First-principles data

| crystal | symmetry | functional | remark | result |
|---|---|---|---|---|
| Cu2 I4 Mg1 | I-42m, tetragonal | DFT-PBEsol | - | density 5.024 g/cm^3; mean nearest-neighbour (NN) spacing 2.608 angstrom; a 6.015 angstrom; lattice parameter c 12.04 angstrom; ⟨dNN⟩ (Mg site, 4-fold coordination) 2.741 angstrom |
| As6 Mg4 Ta1 V1 | Cm, monoclinic | DFT-r2SCAN | - | density 4.191 g/cm^3; mean nearest-neighbour (NN) spacing 2.455 angstrom; a 7.321 angstrom; unit-cell parameter b 12.44 angstrom; lattice parameter c 6.773 angstrom; conventional unit cell angle β 90.11 ° |
| C2 Cr1 | P6422, hexagonal | DFT-PBEsol | - | density 6.041 g/cm^3; mean nearest-neighbour (NN) spacing 1.978 angstrom; a 3.791 angstrom; lattice parameter c 5.038 angstrom; ⟨dNN⟩ (C site, 10-fold coordination) 2.112 angstrom |
| Nb1 Ru5 Si4 | P4/mmm, tetragonal | DFT-r2SCAN | - | density 9.072 g/cm^3; mean nearest-neighbour (NN) spacing 2.509 angstrom; a 2.907 angstrom; lattice parameter c 15.39 angstrom; ⟨dNN⟩ (Nb site, 14-fold coordination) 2.902 angstrom |
| Au2 Zn1 Zr1 | Fm-3m, cubic | DFT-r2SCAN | - | density 12.86 g/cm^3; mean nearest-neighbour (NN) spacing 2.848 angstrom; a 6.577 angstrom; ⟨dNN⟩ (Au site, 8-fold coordination) 2.848 angstrom |
| B3 Ga1 N3 P1 | R3m, rhombohedral | DFT-r2SCAN | - | density 4.174 g/cm^3; mean nearest-neighbour (NN) spacing 1.608 angstrom; a 2.901 angstrom; lattice parameter c 28.68 angstrom; ⟨dNN⟩ (Ga site, 3-fold coordination) 1.866 angstrom |
| TaGe | P-6m2 | DFT-r2SCAN | - | density 12.54 g/cm^3; mean nearest-neighbour (NN) spacing 2.705 angstrom; a 3.086 angstrom; lattice parameter c 4.071 angstrom; ⟨dNN⟩ (Ge site, 12-fold coordination) 2.896 angstrom |
| La2 Sc1 Sn2 | Immm, orthorhombic | DFT-r2SCAN | - | density 6.047 g/cm^3; mean nearest-neighbour (NN) spacing 3.137 angstrom; a 4.654 angstrom; unit-cell parameter b 6.605 angstrom; lattice parameter c 10.01 angstrom; ⟨dNN⟩ (Sn site, 3-fold coordination) 2.963 angstrom |
| Pb2 Pt1 Rh1 Ti2 | P-6m2, hexagonal | DFT-PBEsol | - | density 12.61 g/cm^3; mean nearest-neighbour (NN) spacing 2.704 angstrom; a 4.636 angstrom; lattice parameter c 5.718 angstrom; ⟨dNN⟩ (Pb site, 11-fold coordination) 2.905 angstrom |
| Al1 N2 W1 | P3m1, trigonal | DFT-PBEsol | - | density 9.007 g/cm^3; mean nearest-neighbour (NN) spacing 1.893 angstrom; a 2.969 angstrom; lattice parameter c 5.767 angstrom; ⟨dNN⟩ (Al site, 4-fold coordination) 1.849 angstrom |
| Ca3PbTe2Br4 | Pm | r²SCAN+rVV10 | - | density 4.532 g/cm^3; mean nearest-neighbour (NN) spacing 2.963 angstrom; a 7.656 angstrom; unit-cell parameter b 4.397 angstrom; lattice parameter c 10.15 angstrom; conventional unit cell angle β 104.7 ° |
| Pt5 V1 | Cmmm, orthorhombic | DFT-r2SCAN | - | density 19.02 g/cm^3; mean nearest-neighbour (NN) spacing 2.711 angstrom; a 3.863 angstrom; unit-cell parameter b 11.81 angstrom; lattice parameter c 3.928 angstrom; ⟨dNN⟩ (V site, 12-fold coordination) 2.736 angstrom |
| Al3 Mg1 O1 | Pm-3m, cubic | DFT-r2SCAN | - | density 2.588 g/cm^3; mean nearest-neighbour (NN) spacing 2.311 angstrom; a 4.269 angstrom; ⟨dNN⟩ (Al site, 2-fold coordination) 2.134 angstrom |
| ordered K1.5Na0.5Se | P-4m2, tetragonal | DFT-HSE06 | - | density 2.337 g/cm^3; mean nearest-neighbour (NN) spacing 3.235 angstrom; a 5.312 angstrom; lattice parameter c 7.507 angstrom; ⟨dNN⟩ (Se site, 8-fold coordination) 3.253 angstrom |
| Al4 As4 In1 N1 | Imm2, orthorhombic | DFT-HSE06 | - | density 4.349 g/cm^3; mean nearest-neighbour (NN) spacing 2.335 angstrom; a 3.901 angstrom; unit-cell parameter b 3.904 angstrom; lattice parameter c 26.90 angstrom; ⟨dNN⟩ (N site, 4-fold coordination) 2.075 angstrom |
| Cd6 Hg1 Se1 Te6 | R3m, rhombohedral | DFT-r2SCAN | - | density 5.930 g/cm^3; mean nearest-neighbour (NN) spacing 2.800 angstrom; a 4.603 angstrom; lattice parameter c 78.73 angstrom; ⟨dNN⟩ (Hg site, 4-fold coordination) 2.782 angstrom |
| SrScAgS3 | Cmcm | DFT-r2SCAN | - | density 4.335 g/cm^3; mean nearest-neighbour (NN) spacing 2.573 angstrom; a 3.935 angstrom; unit-cell parameter b 13.13 angstrom; lattice parameter c 9.983 angstrom; mean first-shell distance at the S site 2.658 angstrom |
| MoNiGa | P-62m | DFT-r2SCAN | - | density 9.322 g/cm^3; mean nearest-neighbour (NN) spacing 2.542 angstrom; a 7.133 angstrom; lattice parameter c 2.721 angstrom; ⟨dNN⟩ (Mo site, 11-fold coordination) 2.700 angstrom |
| Al2 Cu1 Ni1 Ti2 Zn2 | P-4m2, tetragonal | DFT-r2SCAN | - | density 6.082 g/cm^3; mean nearest-neighbour (NN) spacing 2.607 angstrom; a 4.273 angstrom; lattice parameter c 6.020 angstrom; ⟨dNN⟩ (Zn site, 8-fold coordination) 2.614 angstrom |
| BS | Fm-3m | r²SCAN+rVV10 | - | density 3.361 g/cm^3; mean nearest-neighbour (NN) spacing 2.196 angstrom; a 4.392 angstrom; shortest distance between boron and a neighbouring atom 2.196 angstrom |
| ordered InAs0.25P0.75 | Pm-3m, cubic | DFT-r2SCAN | - | density 6.106 g/cm^3; mean nearest-neighbour (NN) spacing 2.773 angstrom; a 5.545 angstrom; mean interatomic distance between phosphorus and its 6 nearest neighbouring atoms 2.773 angstrom; mean interatomic distance between arsenic and its 6 nearest neighbouring atoms 2.773 angstrom |
| F4 La1 Lu3 Te4 | Imm2, orthorhombic | DFT-r2SCAN | - | density 8.131 g/cm^3; mean nearest-neighbour (NN) spacing 2.603 angstrom; a 4.101 angstrom; unit-cell parameter b 17.56 angstrom; lattice parameter c 7.092 angstrom; ⟨dNN⟩ (Te site, 12-fold coordination) 3.229 angstrom |
| Ga4 Hg1 P4 S1 | R3m, rhombohedral | DFT-r2SCAN | - | density 4.989 g/cm^3; mean nearest-neighbour (NN) spacing 2.356 angstrom; a 3.884 angstrom; lattice parameter c 48.57 angstrom; ⟨dNN⟩ (S site, 4-fold coordination) 2.517 angstrom |
| cubic double perovskite Sr2MnTeO6 | - | DFT-HSE06 | not the ground state | density 5.788 g/cm^3; mean nearest-neighbour (NN) spacing 2.117 angstrom; a 8.045 angstrom; mean interatomic distance between strontium and its 12 nearest neighbouring atoms 2.846 angstrom |
| B2 Nb4 Sn1 Te1 | P-6m2, hexagonal | DFT-r2SCAN | - | density 7.965 g/cm^3; mean nearest-neighbour (NN) spacing 2.441 angstrom; a 3.419 angstrom; lattice parameter c 13.17 angstrom; ⟨dNN⟩ (Te site, 6-fold coordination) 2.856 angstrom |
| Al4 Mg4 Mn3 Ru1 | Immm, orthorhombic | DFT-PBEsol | - | density 3.597 g/cm^3; mean nearest-neighbour (NN) spacing 2.566 angstrom; a 5.594 angstrom; unit-cell parameter b 8.326 angstrom; lattice parameter c 9.338 angstrom; mean interatomic distance between ruthenium and its 10 nearest neighbouring atoms 2.647 angstrom |
| Au4 Sc1 | I4/m, tetragonal | DFT-r2SCAN | - | density 15.62 g/cm^3; mean nearest-neighbour (NN) spacing 2.887 angstrom; a 6.604 angstrom; lattice parameter c 4.061 angstrom; ⟨dNN⟩ (Au site, 12-fold coordination) 2.928 angstrom |
| Li2 Mg1 Se4 Si1 | I-4, tetragonal | DFT-HSE06 | - | density 3.335 g/cm^3; mean nearest-neighbour (NN) spacing 2.389 angstrom; a 5.902 angstrom; lattice parameter c 10.93 angstrom; ⟨dNN⟩ (Mg site, 4-fold coordination) 2.569 angstrom |
| CdBeSSe | P3m1 | DFT-r2SCAN | - | density 4.564 g/cm^3; mean nearest-neighbour (NN) spacing 2.325 angstrom; a 3.855 angstrom; lattice parameter c 19.71 angstrom; ⟨dNN⟩ (Be site, 4-fold coordination) 2.291 angstrom |
| ordered In0.5Ga0.5N | R3m, rhombohedral | DFT-r2SCAN | - | density 6.558 g/cm^3; mean nearest-neighbour (NN) spacing 2.010 angstrom; a 3.353 angstrom; lattice parameter c 33.17 angstrom; ⟨dNN⟩ (N site, 4-fold coordination) 2.062 angstrom |
| MgTa2O6 (magnesium tantalate) | C2/m, monoclinic | DFT-PBEsol | - | density 7.214 g/cm^3; mean nearest-neighbour (NN) spacing 1.884 angstrom; a 9.832 angstrom; unit-cell parameter b 3.753 angstrom; lattice parameter c 6.675 angstrom; conventional unit cell angle β 115.7 ° |
| HfZr3Pb8 | Cm | DFT-PBEsol | - | density 11.87 g/cm^3; mean nearest-neighbour (NN) spacing 3.068 angstrom; a 8.551 angstrom; unit-cell parameter b 8.715 angstrom; lattice parameter c 8.201 angstrom; conventional unit cell angle β 105.0 ° |